- alpha-germanium, Bi–S complex (Bi_Ge–S_Ge), at the measured lattice, charge 0, spin 1/2, about Cs symmetry, nucleus: Ge with 4 Ge at 2.45 Å, 6.15 Å from the atom with the most spin, mean of 2 alike: DD-PBE0 on HSE06 geometries (remark: this charge is never the stable one; sensitive to the k-mesh; the isotropic part lacks core polarization) ⁷³Ge Fermi contact hyperfine interaction -16.3 MHz, ⁷³Ge dipolar hyperfine constant T (A∥ = a_iso + 2T) -1.22 MHz